First-principles data

HSE06 hybrid DFT run on Gd2Ti4O11 [C2/c], (10-1) surface, ending in O over O and Gd, from the bulk band edges finished: ionization potential (IP) = 8.29 eV
HSE06 hybrid DFT run on HfSiO4 [#141], F-B pair (F_O–B_Si) (remark: the host may rearrange around F_O(-1)) finished: binding energy of the complex (positive = bound) for n-type limit, E_F = E_c = -0.35 eV
r2SCAN+rVV10 with HSE06 band edges run on Zn2TeSe [#122], Ni at the Zn position (Ni_Zn), at the defect's most favorable μ limit finished: energy of defect formation with the Fermi level at the gap centre = 0.68 eV
r2SCAN meta-GGA run on ScAu2In [Fm-3m], (111) surface, ending in half a plane of In over Au finished: isotropic surface stress f (tensile positive) = 1.8 N/m
r2SCAN meta-GGA run on CaGeO3 perovskite [Pnma], (100) surface, ending in 2 O over Ca finished: vertical relaxation of surface oxygen (negative towards the centre of the slab) = -0.10 Å
HSE06 hybrid DFT run on InCuGeSe4 [#82], (001) surface, top layer 2 Se, then CuIn, from the bulk band edges finished: E_vac − E_CBM = 4.17 eV
HSE06 hybrid DFT run on MoTaSr2O6 [#87], (110) surface, top layer O, then TaMoO2, from the bulk band edges finished: E_vac − E_CBM = 2.03 eV
r2SCAN+rVV10 run on Sc2SbTe [#123], (100) surface, top layer half a plane of ScSb, then ScTe finished: WF = 3.81 eV
r2SCAN meta-GGA run on Ni2YB2C [#139], neutral vacant B site (Va_B), B-rich regime finished: ΔE_f without atomic relaxation = 2.32 eV, total magnetic moment change ΔM = 0.0 μB
r2SCAN meta-GGA run on PbOHI [#62], excess electron self-trapped as a small polaron finished: polaron binding energy = 0.05 eV, level depth from the CBM (E_CBM − E) = 0.70 eV, distortion energy E_dist = 0.65 eV
r2SCAN meta-GGA run on RhLa [#63], (001) surface, top layer half a plane of RhLa, then RhLa finished: WF = 3.10 eV
r2SCAN meta-GGA run on IrYO5 [#15], (001) surface, top layer YO, then O finished: WF = 4.01 eV
r2SCAN meta-GGA run on Sr2SiO3Cl2 [#87], (110) surface, top layer half a plane of Cl, then 2 O finished: energy of occupied surface states above the valence band maximum = 0.53 eV, depth of empty surface states below the conduction band minimum = 0.19 eV, isotropic surface stress f (tensile positive) = 0.6 N/m
r2SCAN+rVV10 run on In2BrCl [Amm2] finished: exfoliation energy per unit area = 22.2 meV Å⁻², per-atom exfoliation energy = 109 meV/atom, work function difference ΔΦ between the two faces of the monolayer = 0.09 eV, layer thickness between outermost atomic planes = 3.59 Å
r2SCAN meta-GGA run on CoMo3B3 [#63], (001) surface, top layer half a plane of Co, then MoB finished: isotropic surface stress f (tensile positive) = 3.5 N/m
DD-RSH-CAM run on AlN, Zn at the Al position (Zn_Al) (remark: further charges may be stable) finished: no-phonon line energy for electron trapping by the defect in charge state 0 = 4.91 eV, Franck–Condon relaxation energy on electron trapping by the 0 charge state = 0.89 eV, mean energy of the phonons coupled to electron capture by a center of charge 0 = 70 meV, lower-bound estimate of the Huang–Rhys parameter S for electron trapping in charge state 0 = 12.6, classical electron capture barrier for charge state 0 = 4.55 eV, luminescence peak if a centre of charge 0 captures an electron radiatively = 4.02 eV